First-principles data

formula; symmetry; method; bulk modulus B [GPa]
NiSi2; Fm-3m; DFT (r2SCAN); 161